Simulation summary

According to r2SCAN, CaY2In [P4/mmm] has a Drude plasma frequency of 2.75 eV, a root mean square (RMS) electron velocity on the Fermi surface of 3.86 ×10⁵ m/s, a figure of merit ρ_0λ of 26.2 ×10⁻¹⁶ Ω m², a smallest intraband plasma frequency of 1.92 eV, a highest plasma frequency ω_p in any direction of 3.08 eV and a ρλ product along the best axis of 20.9 ×10⁻¹⁶ Ω m².

At the r2SCAN+rVV10 level, 3R-Ta2CS2 [R-3m] shows a Drude plasma frequency of 4.19 eV, a root mean square (RMS) electron velocity on the Fermi surface of 6.16 ×10⁵ m/s, a figure of merit ρ_0λ of 18.9 ×10⁻¹⁶ Ω m², a smallest intraband plasma frequency of 1.62 eV, a highest plasma frequency ω_p in any direction of 5.00 eV and a ρλ product along the best axis of 13.3 ×10⁻¹⁶ Ω m².

At the r2SCAN level, NiPd4Ag [P4/mmm] shows a Drude plasma frequency of 6.07 eV, a root mean square (RMS) electron velocity on the Fermi surface of 5.89 ×10⁵ m/s, a figure of merit ρ_0λ of 9.27 ×10⁻¹⁶ Ω m², a smallest intraband plasma frequency of 5.25 eV, a highest plasma frequency ω_p in any direction of 6.44 eV and a ρλ product along the best axis of 7.91 ×10⁻¹⁶ Ω m².

According to r2SCAN, orthorhombic La4IrGe3 [Pmm2] has a Drude plasma frequency of 2.43 eV, a root mean square (RMS) electron velocity on the Fermi surface of 2.81 ×10⁵ m/s, a figure of merit ρ_0λ of 25.4 ×10⁻¹⁶ Ω m², a smallest intraband plasma frequency of 1.48 eV, a highest plasma frequency ω_p in any direction of 3.19 eV and a ρλ product along the best axis of 16.1 ×10⁻¹⁶ Ω m².

According to r2SCAN+U, Sr3Fe2NbO9 [P-3m1] has a Drude plasma frequency of 1.20 eV, a root mean square (RMS) electron velocity on the Fermi surface of 2.91 ×10⁵ m/s, a figure of merit ρ_0λ of 108 ×10⁻¹⁶ Ω m², a smallest intraband plasma frequency of 1.01 eV, a highest plasma frequency ω_p in any direction of 1.28 eV and a ρλ product along the best axis of 98.7 ×10⁻¹⁶ Ω m².

According to r2SCAN, Pd5Cu5Ag2 [P-1] has a Drude plasma frequency of 5.67 eV, a root mean square (RMS) electron velocity on the Fermi surface of 7.43 ×10⁵ m/s, a figure of merit ρ_0λ of 11.7 ×10⁻¹⁶ Ω m², a smallest intraband plasma frequency of 5.26 eV, a highest plasma frequency ω_p in any direction of 5.87 eV and a ρλ product along the best axis of 10.9 ×10⁻¹⁶ Ω m².

At the r2SCAN level, orthorhombic Co3NiP2 [Pmc2_1] shows a Drude plasma frequency of 0.97 eV, a root mean square (RMS) electron velocity on the Fermi surface of 1.06 ×10⁵ m/s, a figure of merit ρ_0λ of 62.7 ×10⁻¹⁶ Ω m², a smallest intraband plasma frequency of 0.92 eV, a highest plasma frequency ω_p in any direction of 1.02 eV and a ρλ product along the best axis of 53.0 ×10⁻¹⁶ Ω m².

At the r2SCAN level, Pt5As2 [C2/c] shows a Drude plasma frequency of 3.29 eV, a root mean square (RMS) electron velocity on the Fermi surface of 3.81 ×10⁵ m/s, a figure of merit ρ_0λ of 18.9 ×10⁻¹⁶ Ω m², a smallest intraband plasma frequency of 2.89 eV, a highest plasma frequency ω_p in any direction of 3.47 eV and a ρλ product along the best axis of 17.1 ×10⁻¹⁶ Ω m².

At the r2SCAN+rVV10 level, orthorhombic LaPdSb3 [Pbcm] shows a Drude plasma frequency of 3.11 eV, a root mean square (RMS) electron velocity on the Fermi surface of 6.73 ×10⁵ m/s, a figure of merit ρ_0λ of 38.1 ×10⁻¹⁶ Ω m², a smallest intraband plasma frequency of 0.86 eV, a highest plasma frequency ω_p in any direction of 3.84 eV and a ρλ product along the best axis of 24.6 ×10⁻¹⁶ Ω m².

At the r2SCAN level, monoclinic Y5ScAs6 [C2/m] shows a Drude plasma frequency of 1.88 eV, a root mean square (RMS) electron velocity on the Fermi surface of 6.31 ×10⁵ m/s, a figure of merit ρ_0λ of 89.9 ×10⁻¹⁶ Ω m², a smallest intraband plasma frequency of 1.85 eV, a highest plasma frequency ω_p in any direction of 1.91 eV and a ρλ product along the best axis of 87.2 ×10⁻¹⁶ Ω m².

At the r2SCAN level, orthorhombic Y3MgAgAu2Cd2 [Amm2] shows a Drude plasma frequency of 4.01 eV, a root mean square (RMS) electron velocity on the Fermi surface of 4.46 ×10⁵ m/s, a figure of merit ρ_0λ of 15.4 ×10⁻¹⁶ Ω m², a smallest intraband plasma frequency of 3.46 eV, a highest plasma frequency ω_p in any direction of 4.91 eV and a ρλ product along the best axis of 9.61 ×10⁻¹⁶ Ω m².

According to r2SCAN, tetragonal Sr2Y2Ge2O [I4/mmm] has a Drude plasma frequency of 0.93 eV, a root mean square (RMS) electron velocity on the Fermi surface of 3.26 ×10⁵ m/s, a figure of merit ρ_0λ of 215 ×10⁻¹⁶ Ω m², a smallest intraband plasma frequency of 0.49 eV, a highest plasma frequency ω_p in any direction of 1.08 eV and a ρλ product along the best axis of 171 ×10⁻¹⁶ Ω m².

At the r2SCAN level, monoclinic WMo2Al8 [C2/m] shows a Drude plasma frequency of 0.72 eV, a root mean square (RMS) electron velocity on the Fermi surface of 2.49 ×10⁵ m/s, a figure of merit ρ_0λ of 277 ×10⁻¹⁶ Ω m², a smallest intraband plasma frequency of 0.54 eV, a highest plasma frequency ω_p in any direction of 0.84 eV and a ρλ product along the best axis of 229 ×10⁻¹⁶ Ω m².

According to r2SCAN, hexagonal Ba2CaAg6 [P6/mmm] has a Drude plasma frequency of 3.92 eV, a root mean square (RMS) electron velocity on the Fermi surface of 6.79 ×10⁵ m/s, a figure of merit ρ_0λ of 23.2 ×10⁻¹⁶ Ω m², a smallest intraband plasma frequency of 3.16 eV, a highest plasma frequency ω_p in any direction of 4.24 eV and a ρλ product along the best axis of 20.5 ×10⁻¹⁶ Ω m².

According to r2SCAN, trigonal RuPd7Pt4 [P-3m1] has a Drude plasma frequency of 6.19 eV, a root mean square (RMS) electron velocity on the Fermi surface of 3.90 ×10⁵ m/s, a figure of merit ρ_0λ of 6.24 ×10⁻¹⁶ Ω m², a smallest intraband plasma frequency of 4.06 eV, a highest plasma frequency ω_p in any direction of 7.02 eV and a ρλ product along the best axis of 4.94 ×10⁻¹⁶ Ω m².

At the r2SCAN level, tetragonal Ta2NbRh [P4/mmm] shows a Drude plasma frequency of 5.13 eV, a root mean square (RMS) electron velocity on the Fermi surface of 4.48 ×10⁵ m/s, a figure of merit ρ_0λ of 9.35 ×10⁻¹⁶ Ω m², a smallest intraband plasma frequency of 4.23 eV, a highest plasma frequency ω_p in any direction of 5.53 eV and a ρλ product along the best axis of 8.12 ×10⁻¹⁶ Ω m².

According to r2SCAN, MnP-type IrSi [Pnma] has a Drude plasma frequency of 3.84 eV, a root mean square (RMS) electron velocity on the Fermi surface of 4.98 ×10⁵ m/s, a figure of merit ρ_0λ of 17.1 ×10⁻¹⁶ Ω m², a smallest intraband plasma frequency of 1.84 eV, a highest plasma frequency ω_p in any direction of 5.67 eV and a ρλ product along the best axis of 8.27 ×10⁻¹⁶ Ω m².

At the r2SCAN level, orthorhombic Ni5Ga6 [Immm] shows a Drude plasma frequency of 4.81 eV, a root mean square (RMS) electron velocity on the Fermi surface of 5.34 ×10⁵ m/s, a figure of merit ρ_0λ of 12.1 ×10⁻¹⁶ Ω m², a smallest intraband plasma frequency of 4.06 eV, a highest plasma frequency ω_p in any direction of 5.16 eV and a ρλ product along the best axis of 10.8 ×10⁻¹⁶ Ω m².

At the r2SCAN level, orthorhombic Ca3Pt2Ge3 [Cmcm] shows a Drude plasma frequency of 3.50 eV, a root mean square (RMS) electron velocity on the Fermi surface of 4.70 ×10⁵ m/s, a figure of merit ρ_0λ of 20.7 ×10⁻¹⁶ Ω m², a smallest intraband plasma frequency of 2.45 eV, a highest plasma frequency ω_p in any direction of 4.88 eV and a ρλ product along the best axis of 11.0 ×10⁻¹⁶ Ω m².

According to r2SCAN, tetragonal Hf4TiPd [P4/mmm] has a Drude plasma frequency of 3.16 eV, a root mean square (RMS) electron velocity on the Fermi surface of 2.64 ×10⁵ m/s, a figure of merit ρ_0λ of 14.8 ×10⁻¹⁶ Ω m², a smallest intraband plasma frequency of 2.81 eV, a highest plasma frequency ω_p in any direction of 3.33 eV and a ρλ product along the best axis of 13.1 ×10⁻¹⁶ Ω m².

According to r2SCAN, Pd8Al [I4/mmm] has a Drude plasma frequency of 5.67 eV, a root mean square (RMS) electron velocity on the Fermi surface of 3.85 ×10⁵ m/s, a figure of merit ρ_0λ of 7.52 ×10⁻¹⁶ Ω m², a smallest intraband plasma frequency of 5.45 eV, a highest plasma frequency ω_p in any direction of 6.09 eV and a ρλ product along the best axis of 6.79 ×10⁻¹⁶ Ω m².

At the r2SCAN+U+rVV10 level, RbCr2F12 [P1] shows a Drude plasma frequency of 0.36 eV, a root mean square (RMS) electron velocity on the Fermi surface of 0.35 ×10⁵ m/s, a figure of merit ρ_0λ of 142 ×10⁻¹⁶ Ω m², a smallest intraband plasma frequency of 0.24 eV, a highest plasma frequency ω_p in any direction of 0.47 eV and a ρλ product along the best axis of 82.6 ×10⁻¹⁶ Ω m².

According to r2SCAN, orthorhombic NpFeC2 [Amm2] has a Drude plasma frequency of 1.63 eV, a root mean square (RMS) electron velocity on the Fermi surface of 1.43 ×10⁵ m/s, a figure of merit ρ_0λ of 28.9 ×10⁻¹⁶ Ω m², a smallest intraband plasma frequency of 1.35 eV, a highest plasma frequency ω_p in any direction of 1.94 eV and a ρλ product along the best axis of 20.8 ×10⁻¹⁶ Ω m².

At the r2SCAN level, trigonal Sc3NbSn2C2 [P3m1] shows a Drude plasma frequency of 3.64 eV, a root mean square (RMS) electron velocity on the Fermi surface of 3.73 ×10⁵ m/s, a figure of merit ρ_0λ of 17.1 ×10⁻¹⁶ Ω m², a smallest intraband plasma frequency of 1.63 eV, a highest plasma frequency ω_p in any direction of 4.31 eV and a ρλ product along the best axis of 12.9 ×10⁻¹⁶ Ω m².

At the r2SCAN+U level, monoclinic HgV4O10 [C2/m] shows a Drude plasma frequency of 1.20 eV, a root mean square (RMS) electron velocity on the Fermi surface of 3.09 ×10⁵ m/s, a figure of merit ρ_0λ of 105 ×10⁻¹⁶ Ω m², a smallest intraband plasma frequency of 0.02 eV, a highest plasma frequency ω_p in any direction of 2.08 eV and a ρλ product along the best axis of 35.0 ×10⁻¹⁶ Ω m².

At the r2SCAN level, orthorhombic Y4RuSe3 [Cmmm] shows a Drude plasma frequency of 2.93 eV, a root mean square (RMS) electron velocity on the Fermi surface of 3.91 ×10⁵ m/s, a figure of merit ρ_0λ of 24.1 ×10⁻¹⁶ Ω m², a smallest intraband plasma frequency of 2.01 eV, a highest plasma frequency ω_p in any direction of 3.30 eV and a ρλ product along the best axis of 19.5 ×10⁻¹⁶ Ω m².

At the r2SCAN+rVV10 level, cubic AgPd4Te8 [F-43m] shows a Drude plasma frequency of 2.89 eV, a root mean square (RMS) electron velocity on the Fermi surface of 4.03 ×10⁵ m/s and a figure of merit ρ_0λ of 24.6 ×10⁻¹⁶ Ω m².

At the r2SCAN level, tetragonal Zr5Mn4Ir [P4/mmm] shows a Drude plasma frequency of 2.42 eV, a root mean square (RMS) electron velocity on the Fermi surface of 2.20 ×10⁵ m/s, a figure of merit ρ_0λ of 21.1 ×10⁻¹⁶ Ω m², a smallest intraband plasma frequency of 0.91 eV, a highest plasma frequency ω_p in any direction of 2.89 eV and a ρλ product along the best axis of 14.8 ×10⁻¹⁶ Ω m².

At the r2SCAN level, tetragonal ZrCu2Ge2 [I4/mmm] shows a Drude plasma frequency of 4.22 eV, a root mean square (RMS) electron velocity on the Fermi surface of 5.73 ×10⁵ m/s, a figure of merit ρ_0λ of 17.1 ×10⁻¹⁶ Ω m², a smallest intraband plasma frequency of 4.03 eV, a highest plasma frequency ω_p in any direction of 4.57 eV and a ρλ product along the best axis of 13.8 ×10⁻¹⁶ Ω m².

At the r2SCAN level, Zr2Co3Cu [P63/mmc] shows a Drude plasma frequency of 2.98 eV, a root mean square (RMS) electron velocity on the Fermi surface of 2.10 ×10⁵ m/s, a figure of merit ρ_0λ of 13.6 ×10⁻¹⁶ Ω m², a smallest intraband plasma frequency of 2.35 eV, a highest plasma frequency ω_p in any direction of 3.26 eV and a ρλ product along the best axis of 11.8 ×10⁻¹⁶ Ω m².

According to r2SCAN, tetragonal Ba2C [P4/mmm] has a Drude plasma frequency of 1.89 eV, a root mean square (RMS) electron velocity on the Fermi surface of 2.93 ×10⁵ m/s, a figure of merit ρ_0λ of 43.4 ×10⁻¹⁶ Ω m², a smallest intraband plasma frequency of 1.48 eV, a highest plasma frequency ω_p in any direction of 2.07 eV and a ρλ product along the best axis of 36.5 ×10⁻¹⁶ Ω m².

According to r2SCAN, monoclinic Ni3Ru2Pt4 [C2/m] has a Drude plasma frequency of 3.58 eV, a root mean square (RMS) electron velocity on the Fermi surface of 2.47 ×10⁵ m/s, a figure of merit ρ_0λ of 11.1 ×10⁻¹⁶ Ω m², a smallest intraband plasma frequency of 2.92 eV, a highest plasma frequency ω_p in any direction of 4.01 eV and a ρλ product along the best axis of 9.39 ×10⁻¹⁶ Ω m².